Calculated properties

* Si-terminated C11b-WSi₂(001) surface, atomically flat and clean, cut with its top layer 1.32 Å above the next (Si) layer, primitive surface cell: r2SCAN + Boltzmann transport (remark: this method missed its lab check on pure metals) degree of diffuse electron scattering, 1 - p (0 when purely specular) 0.005, (ρ_film − ρ_0)·t/2 for a thick film with two identical surfaces 0.29 μΩ cm nm, fraction of drift momentum lost in electron scattering, 1 - p, before relaxation (0 if specular) 0.005, thickness-normalized surface resistivity contribution, Δρ·t per surface, thick film, hypothetical perfectly diffuse surface 55.82 μΩ cm nm
* amorphous phase of In-Ga-Zn-O with 2:1:2 cation stoichiometry, O atom (bonded to 2 In and 2 Zn; to 1 In and 2 Zn without the defect; 3.71 Å from the defect) at interstitial H (charge -1; as a hydroxyl; nearest metals Zn at 2.6 Å, In at 2.7 Å, In at 2.7 Å, In at 2.8 Å and Zn at 3.0 Å): LAK on r2SCAN geometries (remark: such values missed their lab check; a learned potential made the glass; metals trap two of the electrons, and in HSE06 such forms are almost never as stable as charge +1; includes a lasting rearrangement of the glass) ¹⁷O quadrupolar coupling constant C_Q 3.68 MHz
* atomic Rh adsorbed on Rh(211): rev-vdW-DF2 (remark: this method missed its lab check) formation energy with solid elemental Rh as reference 0.40 eV
* unsupported (011) nanosheet comprising 8 cationic layers of orthorhombic Pca21-Hf₀.₅Zr₀.₅O₂, polar axis c, Hf and Zr in alternate planes, with 1 × (F⁻ added on the positive face and O replaced by F on the negative face) per 37 Å² cell: r2SCAN on r2SCAN+rVV10 geometries (remark: not checked against measurements; rough, as the bare film leaves this phase) energy change relative to the clean slab per surface charge pair added, with HF uptake and H₂O release (negative if favourable) -2.123 eV
* InGaZnO₄ (amorphous), O atom (bonded to 3 In and 1 Zn; 2.81 Å from the defect) at an O vacancy holding two H (charge 0; as two H on metals; the missing O was bonded to 3 In and 1 Zn; nearest metals In at 1.8 Å, Zn at 2.0 Å, In at 2.2 Å, In at 2.6 Å and Ga at 3.5 Å): DFT (r2SCAN) (remark: not checked against measurements; a learned potential made the glass; includes a lasting rearrangement of the glass; with the core hole its sign may differ) initial-state O 1s binding energy relative to the average for oxygen in the defect-free film 0.19 eV, initial-state contribution to the O 1s binding energy shift, referenced to the same atom with no defect present 0.07 eV
* adsorbed cyclo[C(CH₂CH₃)(SiI₃)CHCHCHCH] on the Si-terminated NiSi₂(111) surface: rev-vdW-DF2 (remark: this method missed its lab check) ΔE_ads (negative for stable adsorption) -1.09 eV, formation energy relative to CH₄(g), SiH₄(g), HI(g) and H₂(g) 3.92 eV
* gas-phase dissociative electron attachment e⁻ + c-C3H6 → C3H5⁻ (SMILES [CH]1CC1) + H, parent molecule: cyclopropane: r2SCAN-D4//ωB97X-D3(BJ) (remark: not checked against measurements) reaction threshold energy from thermochemistry at 0 K 4.22 eV
* an isolated pair of neutral Mg and Ca atoms, lowest electronic state found, spin-unrestricted: scalar-relativistic ωB97M-V (remark: unlike r2SCAN's) N↑ − N↓ at 0.125 Å separation 0.00, N↑ − N↓ at 0.15 Å separation 0.00, N↑ − N↓ at 0.8 Å separation 2, N↑ − N↓ at 0.9 Å separation 2, N↑ − N↓ at 1 Å separation 2, N↑ − N↓ at 2.2 Å separation 2
* hydrogenated amorphous silicon carbonitride (a-SiCN:H, 39 at.% H, Si₃₆N₂₂C₂₈H₅₄ cell), one NO molecule, at one cell's lowest site, centred 2.64 Å from the nearest atom of the undisturbed glass, closest contact N to H 2.39 Å, at rest: r2SCAN+rVV10 (remark: the glass is a bond-switching model; the search can miss sites where the gas takes an electron or reacts) total Bader charge of the molecule -0.04 e, integrated spin density on the molecule divided by the free-molecule value 0.99, intramolecular bond distance 1.168 Å, displacement of the most displaced atom of the amorphous host 0.06 Å, strain energy of the glass network 0.00 eV
* amorphous Si₃N₄ with 4.3 NH₂ and 4.3 NH per 100 Å² of surface, reaction [C4H11N]* + MoCl5 → [C4H11N]·MoCl5 at a full inhibitor layer of butylamine (bound by BuNH2 → C4H11N*; 1.7 per nm²), less one molecule per cell,, 1.16 nm² cell, gas at 10 Pa: transition-state theory on r2SCAN+rVV10 (remark: not checked against measurements; its edge-sharing tetrahedra may be unusually reactive; one patch of a glass that a learned potential made; the slab has a lower form; with estimated vibrations) log10 of the frequency factor for reaction of the adsorbed molecule in s⁻¹ at 400 °C 13.2, log10(k/s⁻¹) from the adsorbed state at 400 °C -3.8
* amorphous phase of In-Ga-Zn-O with 2:3:1 cation stoichiometry, Ga atom (bonded to 4 O at 1.83 to 1.93 Å), defect-free, quenched sample 2: HSE06 on r2SCAN geometries (remark: such values missed their lab check; a learned potential made the glass) C_Q (e²qQ/h) of ⁷¹Ga -25.6 MHz
* the reaction Si(CH3)2* → SiCH3* + CH3* on Co(0001): optB88-vdW//rev-vdW-DF2 (remark: not checked against measurements) ΔE_rxn (species adsorbed separately) -0.07 eV
* Sc-substituted polar orthorhombic HfO₂ with Sc on 12.5% of cation sites and 3.12% of the O sites vacant to compensate it, stress-free, one quasi-random Hf28Sc4O62 cell, uniform polarization reversal with oxygen crossing the cation planes, through Pbcm: r2SCAN+rVV10 V‡ per cation site 32.64 Å3, calculated bandgap energy (at the transition state) 4.1 eV
* gas-phase reaction GaCl2(NEt2) → GaHCl2 + EtN=CHMe: transition-state theory on ωB97M-V//PBE0-D3(BJ) (remark: not checked against measurements) log10 of the HPL rate constant k∞ in s⁻¹ at 200 °C -4.9, log10 of the HPL rate constant k∞ in s⁻¹ at 300 °C -1.7, log10 of the HPL rate constant k∞ in s⁻¹ at 400 °C 0.5
* protolysis reaction IrF₆(g) + HN(CH₃)₂(g) → Ir(N(CH₃)₂)F₅(g) + HF(g): r2SCAN-D4//ωB97X-D3(BJ) (remark: the same calculation in ωB97M-V missed its lab check on activation energies; spin-contaminated; strong spin-orbit coupling is left out) doublet TS enthalpy relative to isolated reactants (T = 298 K) 42.9 kJ/mol
* aqueous Si-N scission with HF as the etching species (Si(CH₂SiH₃)(OH)₂-NHSiH₃ cluster for SiCN), 3 further explicit waters, etchant at 1 mol/L, associative path: ωB97M-V/C-PCM//B3LYP-D4 (remark: this method missed its lab check; the change with temperature is unreliable; ωB97M-V's Si-N barriers are far below those from measured etch rates) log₁₀(k_TST/s⁻¹) per bond (80 °C, [etchant] = 1 M) 2.5
* isolated neutral N–Xe diatomic system, lowest electronic state found, head-on collision, by centre-of-mass energy: scalar-relativistic LDA (remark: not checked against measurements) minimum approach distance at an energy of 1000 eV 0.4587 Å, minimum approach distance at an energy of 3000 eV 0.2935 Å
* aqueous [Al(C₂F₃O₂)(H₂O)₅]²⁺ ion, octahedral, singlet, ligand bound by 1 carboxyl O; ligand, in any protonation state: trifluoroacetate: ωB97M-V/SMD//B3LYP-D4 with no outer waters Al–O(carboxy) WBI 0.42, minimum Al–water Wiberg bond order 0.36, maximum aluminum–water bond order (Wiberg) 0.39
* gas-phase reaction SnCl3(OEt) → SnHCl3 + MeCHO: CCSD(T)//PBE0-D3(BJ) (remark: not checked against measurements) one-step enthalpy of the transition state relative to the reactants at 298 K 211.5 kJ/mol
* (011) dinickel silicide surface (Pnma, no. 62), outer planes as cut: Ni2/Ni2/Ni2/Ni2 at depths of 0.0/0.9/1.2/2.0 Å, axes: 5.0 × 3.7 × 7.0 Å: r2SCAN+rVV10//rev-vdW-DF2 (remark: not checked against measurements) WF 4.3 eV; vs experimental value: Ni2Si (Pnma): work function 4.79 eV (polycrystal)
* P_S/V_S complex (vacancy on the opposite side of the layer) in free-standing monolayer 2H-MoS₂: r2SCAN+rVV10 (remark: not checked against measurements) complex binding energy (positive = bound) for neutral pair from neutral constituents 0.21 eV
* reaction of SiF₃–OSi(OH)F₂ (model compound for SiO₂) with HF and the H₃O⁺ ion that cleaves the Si–O linkage in water, 3 further explicit waters, etchant at 1 mol/L, its parts already together, associative path: ωB97M-V/SMD//B3LYP-D4 (remark: this method missed its lab check) gas-phase electronic contribution to ΔG‡ at 25 °C 49.8 kJ/mol, continuum solvation contribution to the Gibbs energy of activation at 25 °C -85.1 kJ/mol, zero-point correction to the Gibbs free energy barrier at 25 °C 16.5 kJ/mol, thermal enthalpy contribution to ΔG‡ at 25 °C -2.1 kJ/mol, −TΔ‡S (25 °C) 61.4 kJ/mol
* gas-phase dissociative ionization e⁻ + SbHMe2 → SbMe2 + H⁺ + 2 e⁻: r2SCAN-D4//ωB97X-D3(BJ) (remark: not checked against measurements) reaction threshold energy from thermochemistry at 0 K 16.33 eV
* diamond cubic silicon (Fd3̄m, no. 227), substitutional yttrium atom, charge 0, spin 1/2, about C1 symmetry, nucleus: Si with 3 Si at 2.30 to 2.34 Å and 1 Y at 2.70 Å, 5.12 Å from the atom with the most spin: PBEsol on HSE06 geometries (remark: sensitive to the k-mesh) Voronoi spin population of the atom 0.097 electrons